Computed values

rhombohedral BaTiO3 (R3m), +1.2% biaxial strain in the (0001) plane
functional: GGA-PBE
lowest optical phonon at the zone centre (negative if imaginary): 139.9 cm⁻¹

HfGeSi4N8 (Pm), biaxially strained by +2.4% in the (001) plane, cell otherwise fixed
functional: GFN1-xTB (tight binding)
remark: doubtful
hole mass (harmonic mean over directions): 2.486 m_e